DFT results

| crystal | space group | case | theory | formation enthalpy [eV] |
|---|---|---|---|---|
| Sc₂ZrAl₆ | #191 | neutral Al-on-Zr antisite, 54-atom simulation cell, with respect to the elemental phases | PET-OMat-S (machine-learned potential) | 1.47 |